{"compound": "AlIr", "space_group": "#221", "system": "F interstitial (F(i))", "method": "r²SCAN", "relaxation volume V_rel calculated with a supercell of 216 lattice sites [Å^3]": 15.1, "distance from the point-defect atom to the closest aluminum atom [angstrom]": 1.78, "Bader charge on the F point-defect atom [e]": -0.99}